α-cristobalite SiO2(101) surface with 4.9 single silanol groups per nm², band of the symmetric C-H stretch of CH3 bonded to Si (3 modes per cell) at the reacting site before the step O-SiMe3* + Si2Cl6 → O-Si(SiCl3)Cl2* + SiMe3Cl (earlier: SiMe3(NMe2) binds at O-H and loses NMe2 as HNMe2; SiCl3 = trichlorosilyl), supercell cross-section 1.6 nm²; r²SCAN+rVV10 (remark: such values missed their lab check in r2SCAN+rVV10); intensity-weighted mean harmonic frequency: 3008 cm⁻¹; Morse-corrected vibrational frequency: 2882 cm⁻¹; harmonic frequency ω of the deuterated analog (D for H): 2162 cm⁻¹